Simulation summary

amorphous indium gallium zinc oxide with an atomic ratio of In:Ga:Zn = 4:1:1, O atom (neighbours Ga at 1.85 Å (which has 4 O), Zn at 1.92 Å (5 O), In at 2.17 Å (6 O)), quenched structure 6, no defects, broadening of 1 eV, energy axis shifted so the ZnO peak matches experiment; r2SCAN with a full core hole (remark: not checked against measurements; a learned potential made the glass); peak absorption cross section at the oxygen K edge (1st peak out of 3) 1.23 Mb; O K-edge absorption cross section at the 2nd of 3 peaks 0.78 Mb; O K-edge absorption cross section at the 3rd of 3 peaks 0.39 Mb
O-substituted N dangling bond (three Ga back-bonds) near the Si$_{3}$N$_{4}$/polar GaN interface, 1.0 Å deep in GaN, interface 2, N-face (000-1) GaN/Si$_{3}$N$_{4}$; DFT-HSE06 (remark: one site in one model; not checked against measurements); ΔE of passivation with O$_{2}$ and N$_{2}$ molecular references at E$_{F}$ = E$_{midgap}$(GaN), negative = exothermic -4.13 eV
amorphous indium gallium zinc oxide with an atomic ratio of In:Ga:Zn = 3:2:1, Ga atom (bonded to 4 O; 3.75 Å from the defect) at an O vacancy holding one H (charge -1; as H on metal; the missing O was bonded to 2 In and 1 Ga; nearest metals Ga at 1.9 Å, In at 2.3 Å, In at 2.3 Å, In at 3.3 Å and In at 3.5 Å); DFT-r2SCAN (remark: such values missed their lab check; a learned potential made the glass; it may ionize in a larger cell; metals trap two of the electrons, and in HSE06 such forms are almost never as stable as charge +1); NQCC C_Q for Ga-71 8.1 MHz; quadrupolar asymmetry parameter η$_{Q}$ 0.83
freestanding (10-10)-oriented film of wurtzite GaN (P63mc, 6 cation layers thick), 2×1 cell, bare, 1 Sc_Ga per 33 Å² cell, dopants in the second cation layer; r2SCAN on r2SCAN+rVV10 geometries (remark: not checked against measurements); solution energy (taking up rock-salt ScN and giving off wurtzite GaN) 0.982 eV per Sc; change in vacuum-level offset upon doping (face nearer the dopants minus far face) -0.22 eV